Computed values

Mg4IrPtSn2 [No. 187] by r²SCAN => permittivity at 633 nm (ε1) 0.89, permittivity at 633 nm (ε2) 18
TaRuRhGa [I-4m2] by r²SCAN => permittivity at 633 nm (ε1) 20, permittivity at 633 nm (ε2) 19
MnPd5In4 [P4/mmm] by r²SCAN => permittivity at 633 nm (ε1) -6.2, permittivity at 633 nm (ε2) 7.3
Ca2Ag4ZnAl3 [No. 115] by r²SCAN => permittivity at 633 nm (ε1) -17, permittivity at 633 nm (ε2) 10
Ta2MoGa [No. 123] by r²SCAN => permittivity at 633 nm (ε1) 7.2, permittivity at 633 nm (ε2) 28
trimanganese carbide [No. 63] by r²SCAN => permittivity at 633 nm (ε1) 8.1, permittivity at 633 nm (ε2) 23
Re3Pd [No. 194] by r²SCAN => permittivity at 633 nm (ε1) 21, permittivity at 633 nm (ε2) 35
Ta2AgAl3 [No. 194] by r²SCAN => permittivity at 633 nm (ε1) 8.2, permittivity at 633 nm (ε2) 22
Mg2ZrZn3 [No. 123] by r²SCAN => permittivity at 633 nm (ε1) -6.3, permittivity at 633 nm (ε2) 23
Ni3PdSi4 [No. 11] by r²SCAN => permittivity at 633 nm (ε1) 6.2, permittivity at 633 nm (ε2) 19
YIrIn2 [No. 63] by r²SCAN => permittivity at 633 nm (ε1) 2.4, permittivity at 633 nm (ε2) 18
La2ScGa [P21/m] by r²SCAN => permittivity at 633 nm (ε1) -3.4, permittivity at 633 nm (ε2) 24